Simulation summary

* amorphous SiO2 with 2.1 OSiMe3 and 2.1 OH per nm², surface Si atom (bonded to 4 O; 4.1 Å below the surface's top heavy atom; one of 6 alike): r2SCAN+rVV10 (remark: one small patch, and a learned potential made the glass; the surface is metastable, as it has a lower form) shortest Si–O bond 1.60 Å, max. Si-O bond distance 1.65 Å